r2SCAN+rVV10 gives a free-standing (110) film of 6 cation layers cut from tetragonal (P42/nmc) Hf0.5Zr0.5O2 (indexed on a 3.6 × 3.6 × 5.2 Å cell, Hf and Zr in alternate planes, 1×2 cell, bare, held to its symmetry) (remark: this method missed its lab check; keeps its phase only while its symmetry is held) an interlayer relaxation between cation layers 1 and 2 relative to the bulk (numbered from the surface, averaged over both faces) of -3.2 %, an interlayer relaxation between cation layers 2 and 3 relative to the bulk (numbered from the surface, averaged over both faces) of 2.4 % and an interlayer relaxation between cation layers 3 and 4 relative to the bulk (numbered from the surface, averaged over both faces) of -0.2 %. r2SCAN+rVV10 predicts that a free-standing (011) slab of monoclinic (P21/c) HfO2 with 8 cation layers (at -3% biaxial strain, bare) (remark: this method missed its lab check) has an interlayer relaxation between cation layers 1 and 2 relative to the bulk (numbered from the surface, averaged over both faces) of -7.4 %, an interlayer relaxation between cation layers 2 and 3 relative to the bulk (numbered from the surface, averaged over both faces) of 0.3 %, an interlayer relaxation between cation layers 3 and 4 relative to the bulk (numbered from the surface, averaged over both faces) of 1.1 % and an interlayer relaxation between cation layers 4 and 5 relative to the bulk (numbered from the surface, averaged over both faces) of -0.1 %.